1. wurtzite CdO (P6_3mc, #186), +1% strain applied along the [1-100] axis: DFT (r2SCAN) strain energy per atom 0.270 meV atom⁻¹, applied uniaxial stress (σ > 0 for tension) 0.477 GPa
2. SrThBr6 (R-3), +2% biaxial strain in the (0001) plane, other dimensions held: PET-OMat-S+D3(BJ) (machine-learned potential) strain energy per atom 2.991 meV atom⁻¹, half-trace of the in-plane stress tensor (compression negative) 0.587 GPa
3. thortveitite-type In2Ge2O7 (C2/m), +1.5% biaxial strain in the (001) plane: r2SCAN+D3(BJ) strain energy per atom 3.446 meV atom⁻¹, half-trace of the in-plane stress tensor (compression negative) 2.826 GPa
4. galena (PbS), uniaxial ε_[110] = +3%, ε⊥ = 0: r2SCAN+rVV10 strain energy per atom 7.112 meV atom⁻¹, applied uniaxial stress (σ > 0 for tension) 2.827 GPa
5. MgZnO2 (R3m), -2% biaxial strain in the (0001) plane: PET-MAD-S 1.6 (machine-learned potential) strain energy per atom 7.655 meV atom⁻¹, half-trace of the in-plane stress tensor (compression negative) -5.386 GPa
6. cubic perovskite BaZrO3, -1% strain applied along the [001] axis: optB88-vdW strain energy per atom 1.129 meV atom⁻¹, applied uniaxial stress (σ > 0 for tension) -2.834 GPa
7. SnSi2Ge3 (Cm, #8), (001) biaxial strain, ε∥ = +2%, ε⊥ = 0: PET-OMAD-S (machine-learned potential) strain energy per atom 8.528 meV atom⁻¹, half-trace of the in-plane stress tensor (compression negative) 2.787 GPa
8. WSTe (R3m, #160), (0001) biaxial strain, ε∥ = -1.5%, ε⊥ = 0: optB88-vdW strain energy per atom 6.971 meV atom⁻¹, half-trace of the in-plane stress tensor (compression negative) -3.410 GPa
9. SrHfO3 (R-3, #148), ε_biax = +1% in the (0001) plane: DFT (r2SCAN) strain energy per atom 2.791 meV atom⁻¹, half-trace of the in-plane stress tensor (compression negative) 2.997 GPa
10. PbSnSSe (R-3m), -1% biaxial strain in the (0001) plane: r2SCAN+rVV10 strain energy per atom 1.345 meV atom⁻¹, half-trace of the in-plane stress tensor (compression negative) -0.819 GPa
11. Cs2LiAlCl6 (Fm-3m), +2.25% biaxial strain in the (111) plane: PET-OMAD-S+D3(BJ) (machine-learned potential) strain energy per atom 4.576 meV atom⁻¹, half-trace of the in-plane stress tensor (compression negative) 1.308 GPa
12. Ca3AlN3 (P4/mmm, #123), +2% strain applied along the [001] axis: PET-OMAD-S (machine-learned potential) strain energy per atom 3.277 meV atom⁻¹, applied uniaxial stress (σ > 0 for tension) 3.237 GPa
13. paraguanajuatite (Bi2Se3), -1.2% strain applied along the [11-20] axis: optB88-vdW strain energy per atom 0.815 meV atom⁻¹, applied uniaxial stress (σ > 0 for tension) -0.715 GPa
14. Rb2AuCuSe2 (C2/m, #12), -2% strain applied along the [001] axis: DFT (r2SCAN) strain energy per atom 1.876 meV atom⁻¹, applied uniaxial stress (σ > 0 for tension) -0.905 GPa
15. half-Heusler TaFeSb (F-43m, #216), (111) biaxial strain, ε∥ = +2.4%, ε⊥ = 0: DFT (LDA) strain energy per atom 25.31 meV atom⁻¹, half-trace of the in-plane stress tensor (compression negative) 9.850 GPa
16. Ca2PF (Pmmn, #59), ε_biax = +2% in the (001) plane: MACE-MPA-0 (machine-learned potential) strain energy per atom 4.954 meV atom⁻¹, half-trace of the in-plane stress tensor (compression negative) 1.808 GPa
17. Ga2S2Te (I4_1md, #109), +3% strain applied along the [100] axis: DFT-PBEsol strain energy per atom 3.655 meV atom⁻¹, applied uniaxial stress (σ > 0 for tension) 1.546 GPa
18. CoSb2-type IrN2, +1.5% strain applied along the [100] axis: B3LYP+SOC strain energy per atom 4.531 meV atom⁻¹, applied uniaxial stress (σ > 0 for tension) 10.21 GPa
19. wurtzite ZnO (P6_3mc, #186), uniaxial ε_[1-100] = +1%, ε⊥ = 0: rigid-ion Morse (force field) strain energy per atom 0.766 meV atom⁻¹, applied uniaxial stress (σ > 0 for tension) 2.109 GPa
20. Mg2Zn3S5 (R3m, #160), [1-100]–[11-20] shear strain: +2.25%: r2SCAN+D3(BJ) strain energy per atom 0.914 meV atom⁻¹, shear stress τ 0.637 GPa
21. WMo2Se2Te4 (P3m1, #156), ε_biax = -2% in the (0001) plane: DFT (LDA) strain energy per atom 11.54 meV atom⁻¹, half-trace of the in-plane stress tensor (compression negative) -4.047 GPa
22. In4As3Sb (R3m), -0.5% biaxial strain in the (0001) plane: r2SCAN+SOC strain energy per atom 0.526 meV atom⁻¹, half-trace of the in-plane stress tensor (compression negative) -0.564 GPa
23. Sb4Se3 (R-3m), +2% uniaxial strain along [1-100]: HSE06+D3(BJ) strain energy per atom 2.199 meV atom⁻¹, applied uniaxial stress (σ > 0 for tension) 1.345 GPa
24. 8H-ZnS, ε_biax = +0.8% in the (11-20) plane: vdW-DF-C09 strain energy per atom 1.106 meV atom⁻¹, half-trace of the in-plane stress tensor (compression negative) 1.114 GPa